{"formula": "bare TiN(100)", "case": "surface Ti atom (bonded to 5 N, and to O of the adsorbate; 0.2 Å above the adsorbate-free surface's top heavy atom) beside intact adsorbed butanal, coverage 0.86 per nm²", "xc": "PBEsol ΔSCF on r2SCAN+rVV10 geometries", "remark": "its lab check passed, but had no case like this; its calibration, in a metal, may not carry over", "BE(Ti 2p3/2) relative to the Fermi edge with single-line experimental calibration [eV]": 455.38}
{"formula": "alpha-quartz GeO2", "sg": "P3121", "case": "Ga on Ge's site, with the pure elements as reservoirs", "xc": "rev-vdW-DF2 with HSE06 band edges", "remark": "not checked against measurements", "energy of defect formation with the Fermi level at the gap centre [eV]": 1.03, "ground-state defect charge for EF − EV = Eg/2 [e]": -1}
{"formula": "free-standing α-Ga2O3 in the corundum structure (R-3c, (11-20) slab, thickness = 6 cation layers)", "case": "indexed on a 5.0 × 5.0 × 13.4 Å cell, with 4 H2O taken up on each face per 39 Å² cell", "xc": "r2SCAN+rVV10", "remark": "not checked against measurements; some molecules are loosely bound and turn easily; sensitive to the arrangement of H", "out-of-plane distance between metal-ion layers 1 and 2, numbered from the termination with the higher vacuum level [Å]": 2.505, "out-of-plane distance between metal-ion layers 2 and 3, numbered from the termination with the higher vacuum level [Å]": 2.490, "out-of-plane distance between metal-ion layers 3 and 4, numbered from the termination with the higher vacuum level [Å]": 2.494, "out-of-plane distance between metal-ion layers 4 and 5, numbered from the termination with the higher vacuum level [Å]": 2.490, "out-of-plane distance between metal-ion layers 5 and 6, numbered from the termination with the higher vacuum level [Å]": 2.505}
{"formula": "a free-standing (001) film of 2 cation layers cut from monoclinic (P21/c) HfO2", "case": "with 2 H2O taken up on each face per 26 Å² cell", "xc": "r2SCAN+rVV10", "remark": "not checked against measurements; sensitive to the arrangement of H", "vacuum-level difference ΔE_vac between the two sides (absolute value) [eV]": 0.00, "Δ(E_vac − E_VBM) relative to the bare film (bulk VBM, mean of the two faces) [eV]": -1.12}
{"formula": "coherent interface of Ir(111) with Ru(0001)", "case": "matched at 1:1 surface cells, rotated by 0°, Ru strained by 0.5% and 0.5%", "xc": "DFT-r2SCAN", "remark": "this method missed its lab check; an idealized interface", "adhesion energy [J m⁻²]": 5.48}
{"formula": "dissociative (e,2e) reaction of gas-phase GaF3(CO) leading to neutral GaF2(CO) and the F⁺ ion", "xc": "ωB97M-V//ωB97X-D3(BJ)", "remark": "not checked against measurements", "minimum energy thermochemically required for the reaction at 0 K [eV]": 22.79}
{"formula": "amorphous InGaZnO4 (a-InGaZnO4)", "case": "O atom (neighbours Zn at 1.96 Å (which has 4 O), Ga at 2.07 Å (5 O), In at 2.28 Å (6 O), In at 2.31 Å (5 O); 2.84 Å from the defect) at an O vacancy holding two H (charge +1; as one H on metal and a hydroxyl; the missing O was bonded to 1 In and 2 Ga; nearest metals Ga at 2.0 Å, Ga at 2.2 Å, In at 2.3 Å, Zn at 2.9 Å and Zn at 3.0 Å)", "xc": "LAK on r2SCAN geometries", "remark": "not checked against measurements; a learned potential made the glass; it may ionize in a larger cell; this form is never the stable one in HSE06", "isotropic hyperfine interaction constant of the ¹⁷O nucleus [MHz]": -67.4, "smallest-magnitude principal value of the ¹⁷O hyperfine tensor [MHz]": -59.8, "intermediate-magnitude ¹⁷O A-tensor principal component [MHz]": -59.9, "largest-magnitude ¹⁷O A-tensor principal component [MHz]": -82.5}
{"formula": "gas-phase reaction Si(OMe)3(OEt) → SiH(OMe)3 + MeCHO", "xc": "transition-state theory on PBE0-D3(BJ)", "remark": "not checked against measurements", "log10 of the high-pressure-limit rate constant in s⁻¹ at 200 °C": -20.0, "log10 of the high-pressure-limit rate constant in s⁻¹ at 300 °C": -14.2, "log10 of the high-pressure-limit rate constant in s⁻¹ at 400 °C": -10.2}
{"formula": "Al2O3 (amorphous, 7.2 surface F per nm²)", "case": "O atom (bonded to C, and to Al of the surface) of intact adsorbed CoCp(CO)2, coverage 0.90 per nm²", "xc": "r2SCAN ΔSCF on r2SCAN+rVV10 geometries", "remark": "not checked against measurements; one small patch, and a learned potential made the glass; the surface is metastable, as it has a lower form; a bond of the surface opens", "core-level O 1s binding-energy shift (relative to O bonded to C in gaseous CoCp(CO)2) [eV]": 1.10, "initial-state part of the O 1s shift (relative to O bonded to C in gaseous CoCp(CO)2) [eV]": 1.90, "final-state (screening) part of the O 1s shift (relative to O bonded to C in gaseous CoCp(CO)2) [eV]": -0.80}
{"formula": "isolated Mg atom on substrate-free single-layer h-BN with a 21.8° misorientation tilt boundary of pentagons and heptagons having homonuclear N-N bonds", "xc": "rev-vdW-DF2 on r2SCAN+rVV10 geometries", "remark": "the same calculation in r2SCAN+rVV10 missed its lab check; the highest hop lies on one face, not in the crossing", "ETS (through-sheet penetration, free atom = 0) [eV]": 1.62, "relative energy of the pass-through transition state (zero: adatom on pristine sheet) [eV]": 1.77}
{"formula": "GaN", "case": "pair made of a germanium substitutional on gallium and the hydrogen interstitial, net spin 1 μB at charge +1 and 0 μB at charge 0, in a metastable form at charge +1", "xc": "HISS", "remark": "one charge is never the lowest (negative U); the pair isn't bound at some charges; such values missed their lab check", "PL band width W(0 K) for electron capture by the +1 state [eV]": 0.58}
{"formula": "dissociative electron capture by Ge(SiCl3)Cl3 in the gas phase giving GeCl3 + SiCl3⁻", "xc": "r2SCAN-D4//ωB97X-D3(BJ)", "remark": "not checked against measurements", "minimum energy thermochemically required for the reaction at 0 K [eV]": -0.02}
{"formula": "wurtzite BeO", "case": "indium substitutional on beryllium, charge +1, no free-carrier scattering, 1e20 defects/cm³", "xc": "PBEsol (partly with r2SCAN force constants) + T-matrix and Boltzmann transport", "remark": "the same calculation in r2SCAN missed its lab check on dopants that give free carriers; the defect's scattering is probably a little low; from a small supercell, whose images affect the defect strongly", "average defect scattering rate of 3 THz phonons from the force-constant difference alone [ns⁻¹]": 1.3, "average defect scattering rate of 4 THz phonons from the force-constant difference alone [ns⁻¹]": 5.5, "average defect scattering rate of 6 THz phonons from the force-constant difference alone [ns⁻¹]": 73, "average defect scattering rate of 8 THz phonons from the force-constant difference alone [ns⁻¹]": 190, "average defect scattering rate of 12 THz phonons from the force-constant difference alone [ns⁻¹]": 88, "average defect scattering rate of 16 THz phonons from the force-constant difference alone [ns⁻¹]": 73}
{"formula": "gas-phase dissociative ionization e⁻ + GaMe2(OSiH3) → GaMe(OSiH3) + CH3⁺ + 2 e⁻", "xc": "B2GP-PLYP-D3(BJ)//ωB97X-D3(BJ)", "remark": "not checked against measurements", "minimum energy thermochemically required for the reaction at 0 K [eV]": 12.90}
{"formula": "RuAl", "sg": "Pm-3m, cubic", "case": "under a constant hydrostatic pressure of 4 GPa, in tension along [111], other stresses relaxed, stress and strain counted from the hydrostatic state", "xc": "DFT-r2SCAN", "remark": "run without spin, though a magnetic state lies lower at the highest stress", "dilatation at 1% applied strain in tension [%]": 0.5, "dilatation at 2.5% applied strain in tension [%]": 1.2, "dilatation at 5% applied strain in tension [%]": 2.4, "dilatation at 7.5% applied strain in tension [%]": 3.6, "dilatation at 10% applied strain in tension [%]": 4.7, "dilatation at 12.5% applied strain in tension [%]": 5.7}
{"formula": "gas-phase protolysis Rh(cod)Cp + N2H4 → Rh(NH2NH)(cod) + CpH", "case": "cod: 1,5-cyclooctadiene", "xc": "ωB97M-V//ωB97X-D3(BJ)", "remark": "this method missed its lab check on activation energies", "ΔH‡ (298 K, singlet path, vs. separated reactants) [kJ mol⁻¹]": 133.3}
{"formula": "an adlayer of MoCp on Mo(110)", "case": "1.75 nm² cell", "xc": "optB88-vdW//rev-vdW-DF2", "remark": "not checked against measurements; at best metastable in rev-vdW-DF2; a forced packing, past saturation", "average formation energy per adsorbate at a coverage of 4.6 nm⁻², relative to bulk Mo and gas-phase CH4 and H2 [eV]": 5.15}
{"formula": "amorphous In-Ga oxide (In:Ga = 2:1)", "case": "Ga atom (neighbours O at 1.84, 1.86, 1.88 and 2.19 Å; H at 2.05 Å; nearest metal Ga at 2.88 Å; 1.93 Å from the defect) at an O vacancy holding one H (charge 0; as H on metal; the missing O was bonded to 2 In and 2 Ga; nearest metals Ga at 1.9 Å, Ga at 2.1 Å, In at 2.2 Å, In at 2.6 Å and Ga at 3.4 Å)", "xc": "DFT-r2SCAN", "remark": "not checked against measurements; a learned potential made the glass; it may ionize in a larger cell; this method's Ga and In couplings were 30 to 70% too small in two measured radicals; the isotropic part lacks core polarization; this form is never the stable one in HSE06", "A_iso(⁶⁹Ga) [MHz]": 365, "smallest-magnitude principal value of the ⁶⁹Ga hyperfine tensor [MHz]": 346, "⁶⁹Ga hyperfine coupling Ayy (intermediate-magnitude principal value) [MHz]": 347, "largest-magnitude principal value of the ⁶⁹Ga hyperfine tensor [MHz]": 401}
{"formula": "process SiF4 + H2O2 → HF + SiF3(OOH) in the aqueous phase", "case": "undissociated molecules at 1 mol/L in pure water, no explicit solvent", "xc": "r2SCAN-D4/SMD//B3LYP-D4", "remark": "checked against only a few measurements; the continuum hydrates HF too weakly", "Gibbs free energy change for the reaction at 25 °C [kJ mol⁻¹]": 53.8}
{"formula": "near-surface H diffusion into the Al-terminated Al3Ta(110) slab", "case": "the most weakly bound atom of an adsorbed layer of 10.0 H atoms/nm² (7 per cell), with the others left on the surface, from its most stable site on the surface to that up to 2.15 Å deep, no tunneling", "xc": "RPBE + harmonic transition-state theory on rescaled rev-vdW-DF2 geometries and vibrations", "remark": "not checked against measurements", "rate constant at 200 °C expressed as log₁₀(k/s⁻¹)": 3.1, "rate constant at 300 °C expressed as log₁₀(k/s⁻¹)": 4.8, "rate constant at 400 °C expressed as log₁₀(k/s⁻¹)": 6.1}
{"formula": "gaseous AlMe2(SH)", "xc": "PBE0-D3(BJ)", "dipole moment μ [D]": 1.69, "ε_HOMO [eV]": -7.48, "theoretical HOMO–LUMO gap [eV]": 6.91, "zero-point vibrational energy [kJ mol⁻¹]": 211.3, "standard-state entropy at 298 K [J/(mol K)]": 364, "calculated harmonic wavenumber of the strongest IR absorption band [cm⁻¹]": 748}
{"formula": "CaSnO3 crystallized as a defect pyrochlore", "case": "stress-free, space group Fd-3m", "xc": "HSE06 on r2SCAN+rVV10 geometries", "remark": "not checked against measurements; the defect-pyrochlore cell's phonons weren't tested", "theoretical bandgap energy [eV]": 1.53}
{"formula": "isolated Ag atom on a suspended pristine 1T-SnS2 monolayer", "case": "at the transition state for passing through", "xc": "r2SCAN+rVV10", "out-of-plane distance from the centre plane of the sheet [Å]": 0.13, "Bader charge of Ag [e]": 0.29, "nearest-neighbour Ag–S distance [Å]": 2.42, "nearest-neighbour Ag–Sn distance [Å]": 2.58, "energy cost of deforming the sheet [eV]": 2.99}
{"formula": "La at an Ta site in a-TaN", "case": "mean over sites", "xc": "RPBE on r2SCAN geometries", "remark": "not checked against measurements; a learned potential made the glass; some hops differ from the host atom's; other atoms move most in some hops; some hops don't start from their lowest state; sites were chosen for an easy hop of the host's atom", "activation energy of the vacancy hop relative to that of Ta itself (difference in barriers minus vacancy binding) [eV]": -3.24}